Calculated properties

At the r2SCAN+SOC level, MoRu2Si in P4/mmm, no. 123 shows a density of states within about 0.4 eV of the Fermi level of 0.556 states/eV per atom.
At the GGA-PBEsol level, Pb2Sn2Te3Se in Cm, no. 8 shows a bulk modulus of 47 GPa.
At the LDA level, Ti4WC4 in I4/m shows a density of states within about 0.2 eV of the Fermi level of 0.443 states/eV per atom.
According to HSE, Na2CdCl2Br2 in I4/mmm, no. 139 has a volume of 29 Å³/atom.
According to PET-OMAD-S+D3(BJ) (machine-learned potential), CuGaSe2 in P-4m2 has a lowest optical phonon at the zone centre (negative if imaginary) of 59.57 cm⁻¹.
According to rVV10, H2ScBr5 in P1 (remark: doubtful) has a mean electron mass of 1.93 m_e.
According to r²SCAN, NbTaAl2 in Cmmm, no. 65 has an energy of formation of -0.3 eV/atom.
According to optB88-vdW, W2Se3Te in P3m1 (-3% biaxial strain in the (0001) plane) has a lowest optical phonon at the zone centre (negative if imaginary) of 20.59 cm⁻¹.
At the GGA-PBEsol level, PdIn in P6/mmm, no. 191 shows a phonon-limited resistivity at 300 K of 9 μΩ cm.
According to r²SCAN, Co2NiAl in P4/mmm, no. 123 (under uniaxial strain of -2% in the [110] direction) has a lowest optical phonon at the zone centre (negative if imaginary) of 183.4 cm⁻¹.
At the Stillinger-Weber (force field) level, CdZn3Se3Te in P3m1, no. 156 (under uniaxial strain of +1.5% in the [11-20] direction) shows a volume of 25 Å³/atom.
According to GGA-PBEsol, Ag2CuSbS4 in I-4, no. 82 has a shear modulus (Hill average) of 17.41 GPa, a Young's modulus (Hill average) of 48.14 GPa, an elastic constant C11 of 83.30 GPa, an elastic constant C12 of 63.23 GPa, an elastic constant C13 of 60.37 GPa and an elastic constant C33 of 78.64 GPa.